Calculated properties

tetragonal UK₂GeO₆ (P4₂/m, No. 84), electrons by HSE06 with spin–orbit coupling (remark: The electrons are so heavy that they may hop rather than move in bands, which the calculation assumes) -> Seebeck coefficient S at room temperature and doping concentration 1e+18 cm⁻³ -784 uV/K, Seebeck coefficient S at room temperature and doping concentration 1e+19 cm⁻³ -586 uV/K, Seebeck coefficient S at room temperature and doping concentration 1e+20 cm⁻³ -387 uV/K, Seebeck coefficient S at room temperature and doping concentration 1e+21 cm⁻³ -182 uV/K
rhombohedral WNb₂Ba₄O₁₂ (R3m, No. 160), holes by HSE06 with spin–orbit coupling (remark: The holes are so heavy that they may hop rather than move in bands, which the calculation assumes) -> Seebeck coefficient S at room temperature and doping concentration 1e+18 cm⁻³ 790 uV/K, Seebeck coefficient S at room temperature and doping concentration 1e+19 cm⁻³ 592 uV/K, Seebeck coefficient S at room temperature and doping concentration 1e+20 cm⁻³ 394 uV/K, Seebeck coefficient S at room temperature and doping concentration 1e+21 cm⁻³ 196 uV/K
orthorhombic Bi₂Sr₂O₅ (Pnma, No. 62), electrons by r2SCAN with spin–orbit coupling -> Seebeck coefficient S at room temperature and doping concentration 1e+18 cm⁻³ -595 uV/K, Seebeck coefficient S at room temperature and doping concentration 1e+19 cm⁻³ -398 uV/K, Seebeck coefficient S at room temperature and doping concentration 1e+20 cm⁻³ -211 uV/K, Seebeck coefficient S at room temperature and doping concentration 1e+21 cm⁻³ -56 uV/K
monoclinic NaSbP₂S₆ (P2₁, No. 4), electrons by r2SCAN with spin–orbit coupling -> Seebeck coefficient S at room temperature and doping concentration 1e+18 cm⁻³ -612 uV/K, Seebeck coefficient S at room temperature and doping concentration 1e+19 cm⁻³ -415 uV/K, Seebeck coefficient S at room temperature and doping concentration 1e+20 cm⁻³ -223 uV/K, Seebeck coefficient S at room temperature and doping concentration 1e+21 cm⁻³ -67 uV/K
BaAg2SiSeS3 (P1), holes by r2SCAN with spin–orbit coupling -> Seebeck coefficient S at room temperature and doping concentration 1e+18 cm⁻³ 393 uV/K, Seebeck coefficient S at room temperature and doping concentration 1e+19 cm⁻³ 204 uV/K, Seebeck coefficient S at room temperature and doping concentration 1e+20 cm⁻³ 65 uV/K
monoclinic MoMg₃N₄ (C2/m, No. 12), electrons by HSE06 with spin–orbit coupling -> Seebeck coefficient S at room temperature and doping concentration 1e+18 cm⁻³ -556 uV/K, Seebeck coefficient S at room temperature and doping concentration 1e+19 cm⁻³ -359 uV/K, Seebeck coefficient S at room temperature and doping concentration 1e+20 cm⁻³ -175 uV/K, Seebeck coefficient S at room temperature and doping concentration 1e+21 cm⁻³ -68 uV/K
NaCl-type terbium mononitride, holes by hybrid DFT (HSE06) -> Seebeck coefficient S at room temperature and doping concentration 1e+18 cm⁻³ 506 uV/K, Seebeck coefficient S at room temperature and doping concentration 1e+19 cm⁻³ 310 uV/K, Seebeck coefficient S at room temperature and doping concentration 1e+20 cm⁻³ 134 uV/K, Seebeck coefficient S at room temperature and doping concentration 1e+21 cm⁻³ 40 uV/K
monoclinic GeSi₂O₆ (C2/c, No. 15), holes by HSE06 with spin–orbit coupling -> Seebeck coefficient S at room temperature and doping concentration 1e+18 cm⁻³ 638 uV/K, Seebeck coefficient S at room temperature and doping concentration 1e+19 cm⁻³ 441 uV/K, Seebeck coefficient S at room temperature and doping concentration 1e+20 cm⁻³ 250 uV/K, Seebeck coefficient S at room temperature and doping concentration 1e+21 cm⁻³ 103 uV/K
monoclinic BaPdS₂O₈ (C2/m, No. 12), holes by HSE06 with spin–orbit coupling (remark: The holes are so heavy that they may hop rather than move in bands, which the calculation assumes) -> Seebeck coefficient S at room temperature and doping concentration 1e+18 cm⁻³ 761 uV/K, Seebeck coefficient S at room temperature and doping concentration 1e+19 cm⁻³ 562 uV/K, Seebeck coefficient S at room temperature and doping concentration 1e+20 cm⁻³ 363 uV/K, Seebeck coefficient S at room temperature and doping concentration 1e+21 cm⁻³ 158 uV/K
Ba3SnO5 (I4/mcm), holes by HSE06 with spin–orbit coupling -> Seebeck coefficient S at room temperature and doping concentration 1e+18 cm⁻³ 735 uV/K, Seebeck coefficient S at room temperature and doping concentration 1e+19 cm⁻³ 537 uV/K, Seebeck coefficient S at room temperature and doping concentration 1e+20 cm⁻³ 340 uV/K, Seebeck coefficient S at room temperature and doping concentration 1e+21 cm⁻³ 154 uV/K
SrIn (Fdd2), holes by r2SCAN with spin–orbit coupling (remark: The undoped crystal's own electrons and holes change the coefficient by 10 μV/K or more up to 10²⁰ per cm³ at 300 K, up to 10²¹ at 600 K and up to 10²¹ at 900 K, and the second set's often at heavier doping and lower temperature too. Those values, of which some even have their sign reversed, hang on the overlap, and on giving electrons and holes the same relaxation time. r2SCAN can close a real gap. HSE06 gives these bands no gap) -> Seebeck coefficient S at room temperature and doping concentration 1e+18 cm⁻³ -39 uV/K, Seebeck coefficient S at room temperature and doping concentration 1e+19 cm⁻³ -38 uV/K, Seebeck coefficient S at room temperature and doping concentration 1e+20 cm⁻³ -29 uV/K, Seebeck coefficient S at room temperature and doping concentration 1e+21 cm⁻³ 49 uV/K
monoclinic AuAgTeSe₃ (P2₁/m, No. 11), holes by r2SCAN with spin–orbit coupling (remark: The undoped crystal's own electrons and holes change the coefficient by 10 μV/K or more up to 10¹⁹ per cm³ at 300 K, up to 10²⁰ at 600 K and up to 10²⁰ at 900 K, and the second set's often at heavier doping and lower temperature too. Those values hang on the overlap, and on giving electrons and holes the same relaxation time. r2SCAN can close a real gap. HSE06 gives these bands a gap of 0.28 eV) -> Seebeck coefficient S at room temperature and doping concentration 1e+18 cm⁻³ 21 uV/K, Seebeck coefficient S at room temperature and doping concentration 1e+19 cm⁻³ 63 uV/K, Seebeck coefficient S at room temperature and doping concentration 1e+20 cm⁻³ 78 uV/K, Seebeck coefficient S at room temperature and doping concentration 1e+21 cm⁻³ 28 uV/K
rhombohedral RhInBa₃O₆ (R-3c, No. 167), holes by r2SCAN with spin–orbit coupling -> Seebeck coefficient S at room temperature and doping concentration 1e+18 cm⁻³ 744 uV/K, Seebeck coefficient S at room temperature and doping concentration 1e+19 cm⁻³ 545 uV/K, Seebeck coefficient S at room temperature and doping concentration 1e+20 cm⁻³ 346 uV/K, Seebeck coefficient S at room temperature and doping concentration 1e+21 cm⁻³ 147 uV/K
Ag3SeO3F3 (R3), electrons by r2SCAN with spin–orbit coupling (remark: The undoped crystal's own electrons and holes change the coefficient by 10 μV/K or more up to 10¹⁹ per cm³ at 300 K, up to 10²⁰ at 600 K and up to 10²⁰ at 900 K, and the second set's often at heavier doping and lower temperature too. Those values hang on the overlap, and on giving electrons and holes the same relaxation time. r2SCAN can close a real gap. HSE06 gives these bands a gap of 0.95 eV) -> Seebeck coefficient S at room temperature and doping concentration 1e+18 cm⁻³ -32 uV/K, Seebeck coefficient S at room temperature and doping concentration 1e+19 cm⁻³ -34 uV/K, Seebeck coefficient S at room temperature and doping concentration 1e+20 cm⁻³ -45 uV/K
orthorhombic BaSiO₃ (barium metasilicate) (P2₁2₁2₁, No. 19), electrons by r2SCAN with spin–orbit coupling -> Seebeck coefficient S at room temperature and doping concentration 1e+18 cm⁻³ -388 uV/K, Seebeck coefficient S at room temperature and doping concentration 1e+19 cm⁻³ -199 uV/K, Seebeck coefficient S at room temperature and doping concentration 1e+20 cm⁻³ -61 uV/K
monoclinic Al₂Cu₂SeS₃ (C2, No. 5), electrons by HSE06 with spin–orbit coupling -> Seebeck coefficient S at room temperature and doping concentration 1e+18 cm⁻³ -322 uV/K, Seebeck coefficient S at room temperature and doping concentration 1e+19 cm⁻³ -147 uV/K, Seebeck coefficient S at room temperature and doping concentration 1e+20 cm⁻³ -70 uV/K
rhombohedral ordered Hg₀.₅Cd₀.₅O (R-3m, No. 166), holes by HSE06 with spin–orbit coupling -> Seebeck coefficient S at room temperature and doping concentration 1e+18 cm⁻³ 728 uV/K, Seebeck coefficient S at room temperature and doping concentration 1e+19 cm⁻³ 530 uV/K, Seebeck coefficient S at room temperature and doping concentration 1e+20 cm⁻³ 334 uV/K, Seebeck coefficient S at room temperature and doping concentration 1e+21 cm⁻³ 150 uV/K
orthorhombic SeO₂ (selenium(IV) oxide) (P2₁2₁2₁, No. 19), holes by HSE06 with spin–orbit coupling (remark: The holes are so heavy that they may hop rather than move in bands, which the calculation assumes) -> Seebeck coefficient S at room temperature and doping concentration 1e+18 cm⁻³ 809 uV/K, Seebeck coefficient S at room temperature and doping concentration 1e+19 cm⁻³ 611 uV/K, Seebeck coefficient S at room temperature and doping concentration 1e+20 cm⁻³ 412 uV/K, Seebeck coefficient S at room temperature and doping concentration 1e+21 cm⁻³ 213 uV/K
tetragonal Pb₂KBr₅ (I4/mcm, No. 140), electrons by HSE06 with spin–orbit coupling -> Seebeck coefficient S at room temperature and doping concentration 1e+18 cm⁻³ -516 uV/K, Seebeck coefficient S at room temperature and doping concentration 1e+19 cm⁻³ -319 uV/K, Seebeck coefficient S at room temperature and doping concentration 1e+20 cm⁻³ -135 uV/K, Seebeck coefficient S at room temperature and doping concentration 1e+21 cm⁻³ -45 uV/K
laurionite-type lead iodide hydroxide, electrons by HSE06 with spin–orbit coupling -> Seebeck coefficient S at room temperature and doping concentration 1e+18 cm⁻³ -583 uV/K, Seebeck coefficient S at room temperature and doping concentration 1e+19 cm⁻³ -387 uV/K, Seebeck coefficient S at room temperature and doping concentration 1e+20 cm⁻³ -202 uV/K, Seebeck coefficient S at room temperature and doping concentration 1e+21 cm⁻³ -63 uV/K
La2S3 (Pnma), holes by r2SCAN with spin–orbit coupling (remark: The undoped crystal's own electrons and holes change the coefficient by 10 μV/K or more up to 10¹⁸ per cm³ at 900 K, and the second set's often at heavier doping and lower temperature too. Those values hang on the gap, and on giving electrons and holes the same relaxation time. r2SCAN usually makes a gap too narrow. HSE06 gives these bands a gap of 1.68 eV) -> Seebeck coefficient S at room temperature and doping concentration 1e+18 cm⁻³ 577 uV/K, Seebeck coefficient S at room temperature and doping concentration 1e+19 cm⁻³ 385 uV/K, Seebeck coefficient S at room temperature and doping concentration 1e+20 cm⁻³ 223 uV/K, Seebeck coefficient S at room temperature and doping concentration 1e+21 cm⁻³ 98 uV/K
orthorhombic CuYBaTe₃ (Cmcm, No. 63), holes by r2SCAN with spin–orbit coupling (remark: The undoped crystal's own electrons and holes change the coefficient by 10 μV/K or more up to 10¹⁸ per cm³ at 600 K and up to 10¹⁹ at 900 K, and the second set's often at heavier doping and lower temperature too. Those values hang on the gap, and on giving electrons and holes the same relaxation time. r2SCAN usually makes a gap too narrow. HSE06 gives these bands a gap of 0.90 eV) -> Seebeck coefficient S at room temperature and doping concentration 1e+18 cm⁻³ 380 uV/K, Seebeck coefficient S at room temperature and doping concentration 1e+19 cm⁻³ 197 uV/K, Seebeck coefficient S at room temperature and doping concentration 1e+20 cm⁻³ 88 uV/K, Seebeck coefficient S at room temperature and doping concentration 1e+21 cm⁻³ 22 uV/K
orthorhombic ordered Ba₀.₇₅Ca₀.₂₅Se (Cmmm, No. 65), electrons by r2SCAN with spin–orbit coupling -> Seebeck coefficient S at room temperature and doping concentration 1e+18 cm⁻³ -469 uV/K, Seebeck coefficient S at room temperature and doping concentration 1e+19 cm⁻³ -280 uV/K, Seebeck coefficient S at room temperature and doping concentration 1e+20 cm⁻³ -124 uV/K, Seebeck coefficient S at room temperature and doping concentration 1e+21 cm⁻³ -33 uV/K
Tm(OH)2Cl (P21/m), holes by r2SCAN with spin–orbit coupling -> Seebeck coefficient S at room temperature and doping concentration 1e+18 cm⁻³ 576 uV/K, Seebeck coefficient S at room temperature and doping concentration 1e+19 cm⁻³ 379 uV/K, Seebeck coefficient S at room temperature and doping concentration 1e+20 cm⁻³ 194 uV/K, Seebeck coefficient S at room temperature and doping concentration 1e+21 cm⁻³ 67 uV/K